Simulation summary

At the hybrid DFT (HSE06) level, Hf3GaN2 in Immm shows a formation enthalpy of -1.01 eV atom⁻¹.